Calculated properties

| Compound | Symmetry | Case | Method | Work function φ [eV] |
|---|---|---|---|---|
| (010) AuCu₅ surface | Cmmm | 11.0 Å film | r2SCAN | 4.58 |